With DFT (PBEsol), we obtain for bulk diffusion of La in Rh (remark: the same calculation in r2SCAN missed its lab check) an energy penalty for substitutional occupancy by La relative to its most stable state there of 0.00 eV and a ΔE(La_Rh–V_Rh) vs. the lowest-energy La configuration there of 0.90 eV.